- Co4Ta2Si3Ge (Amm2): PET-OMat-S (machine-learned potential) bulk modulus 198 GPa